Calculations on InGa5P6 (No. 25) with GFN1-xTB (tight binding) yield a Hill-averaged shear modulus GH of 37.00 GPa, a Young's modulus (Voigt–Reuss–Hill average) of 94.67 GPa, a ν (Hill average) of 0.279, a Vickers hardness (empirical model) of 5.587 GPa, a polycrystalline P-wave velocity of 5.548 km s⁻¹ and a polycrystalline transverse sound velocity of 3.070 km s⁻¹.
Calculations on Co5Fe3 (Pmmm) with PET-OMat-S (machine-learned potential) yield a Hill-averaged shear modulus GH of 56.35 GPa, a Young's modulus (Voigt–Reuss–Hill average) of 152.5 GPa, a ν (Hill average) of 0.353, a polycrystalline P-wave velocity of 5.416 km s⁻¹, a polycrystalline transverse sound velocity of 2.581 km s⁻¹ and an elastic Debye temperature θD of 384.7 K.
With SevenNet-0 (machine-learned potential), we obtain for Ni9Cd3CN2 (P-3m1) a Hill-averaged shear modulus GH of 46.73 GPa, a Young's modulus (Voigt–Reuss–Hill average) of 129.7 GPa, a c11 of 251.6 GPa, a c12 of 158.8 GPa, a c13 of 166.5 GPa and a c33 of 244.2 GPa.
Calculations on scandium digermanate (No. 12) (at 9 GPa) with rigid-ion Morse (force field) yield a Hill-averaged shear modulus GH of 71.91 GPa, a Young's modulus (Voigt–Reuss–Hill average) of 193.2 GPa, a ν (Hill average) of 0.344, a polycrystalline P-wave velocity of 8.301 km s⁻¹, a polycrystalline transverse sound velocity of 4.052 km s⁻¹ and an elastic Debye temperature θD of 592.5 K.
Calculations on Cd3Be2S3Te2 (No. 119) with DFT-PBEsol yield a Hill-averaged shear modulus GH of 23.24 GPa, a Young's modulus (Voigt–Reuss–Hill average) of 61.80 GPa, a c11 of 94.72 GPa, a c12 of 31.83 GPa and a c13 of 50.91 GPa.
Calculations on BeAg2GeS4 (I-42m) (on the lattice of BeAg2SnS4) with DFT-PBEsol yield a Hill-averaged shear modulus GH of 26.48 GPa, a Young's modulus (Voigt–Reuss–Hill average) of 68.53 GPa, a c11 of 73.43 GPa, a c12 of 40.35 GPa and a c13 of 45.94 GPa.
Calculations on TiTa2Mo (No. 221) with EAM (force field) yield a Hill-averaged shear modulus GH of 65.94 GPa, a Young's modulus (Voigt–Reuss–Hill average) of 175.8 GPa, a maximum zone-centre vibrational frequency of the computational cell of 255.6 cm⁻¹, a relative energy vs. Fm-3m ordering of -1.244 meV/atom, a ν (Hill average) of 0.333 and a polycrystalline P-wave velocity of 4.655 km s⁻¹.
With rVV10, we obtain for ordered TiS0.5Se1.5 (No. 11) a Hill-averaged shear modulus GH of 15.86 GPa, a Young's modulus (Voigt–Reuss–Hill average) of 42.18 GPa, a maximum zone-centre vibrational frequency of the computational cell of 348.0 cm⁻¹, a relative energy vs. Pmm2 ordering of -6.758 meV/atom and a ν (Hill average) of 0.330.